First-principles data

CuAu3Ga2Al2Te8 (P-4); a calculation of effective masses (r2SCAN on HSE06's structure, without spin-orbit coupling); depth of the highest opposite-spin valence state below the valence band maximum: 0.00 eV